Simulation summary

Q: What does TASK give for missing O atom with F added, near the boundary of amorphous Al$_{2}$O$_{3}$ on amorphous SiO$_{2}$ (distance from interface 1 into the amorphous Al$_{2}$O$_{3}$: 0.6 Å) (remark: one site in one model; a metastable level in HSE06; includes a wider rearrangement of the stack; the same calculation in HSE06 missed its lab check)?
A: The E$_{t}$ − E$_{v}$ (0/-1), a-Al$_{2}$O$_{3}$ is 3.54 eV.